DFT results

Formula, Symmetry, System, Functional, Remark, Result
[Fe(NH3)3(H2O)3]^2+ + NH3 <=> [Fe(NH3)4(H2O)2]^2+ + H2O (aqueous), -, -, r²SCAN-D4/SMD//B3LYP-D4 with 12 explicit outer waters, the same calculation in ωB97M-V/SMD missed its lab check; the method's mean absolute error on like measurements is 1.9 log units; a species may have a lower form, lg K for complex formation at 25 °C 1.3
interstitial O2 in amorphous In-Ga-O (In:Ga = 3:1), -, "located by a void, where at net charge 0 it sits as triplet molecular O2, one end forming a 2.64 Å In–O bond and the other O free of metal bonds, electron chemical potential at the CBM, referred to gaseous O2", HSE06, "a learned potential made the glass; not checked against measurements, and a related check on crystals missed; without dispersion; one site in one model", charged-state formation energy (q = 0) 1.73 eV; charged-state formation energy (q = -1) 1.22 eV; charged-state formation energy (q = -2) 1.03 eV
YRh3, P63/mmc, DFT-r2SCAN optimised crystal structure, r2SCAN, -, "(ρ₀λ)_a, constant mean free path 11.8 ×10⁻¹⁶ Ω m²; (ρ₀λ)_c, constant mean free path 15.5 ×10⁻¹⁶ Ω m²; resistivity-mean free path product ρλ in the constant-λ approximation (from the orientationally averaged conductivity) 12.8 ×10⁻¹⁶ Ω m²"
wurtzite-type AlN with lanthanum substituted on 33.3% of the cation sites, -, "(0001) monodomain film, in-plane biaxial strain +2%, a single quasi-random Al32La16N48 configuration", r²SCAN+rVV10, this method missed its lab check, "piezoelectric strain coefficient d33,f of a clamped thin film, normal to the film plane 5.83 pm/V"
Rh, -, "tantalum–vacancy pair, at the global minimum of its migration energy profile", PBEsol, a rival form or path lies close; this method missed its lab check, defect relaxation volume -1.5 Å3
pseudomorphic Rh on Cu(100), -, -, PBEsol, the same calculation in r2SCAN+rVV10 missed its lab check on wetting; a stack has a lower form in a 2×2 cell, "differential formation energy per atom of monolayer 1, unstrained bulk metal reference (wetting if negative) 0.54 eV; formation energy per atom of monolayer 2 relative to the unstrained bulk metal 0.21 eV; change in surface energy on adding the first monolayer, relative to the bulk metal 1.36 J m-2; E_b per atom at 1 ML vs. free atoms (positive = bound) 6.14 eV; burial energy per atom of the first monolayer, below the substrate's top layer -0.18 eV"
Ag adatom on W(110), -, -, RPBE, the same calculation in r2SCAN+rVV10 missed its lab check on metal adatoms, energy change on adsorbing an isolated atom on the surface (negative if bound) -2.321 eV
TiN, -, -, optB88-vdW//rev-vdW-DF2, not checked against measurements, enthalpy of formation at 298 K from solid Ti and N2 gas at 1 bar (harmonic approximation) -1.931 eV per atom